Crystal; Symmetry; System; Theory; Shortest interatomic distance d(Si–C) at the highest stress for pairs that were neighbours before straining [Å]; d_max(Si–C) at peak stress over pairs that are neighbors at zero strain [Å]
cubic CSi; No. 216; pulled along [100] under a steady isostatic pressure of 4 GPa, otherwise free to deform, stress and strain zeroed after pressurization; r2SCAN meta-GGA; 2.09; 2.09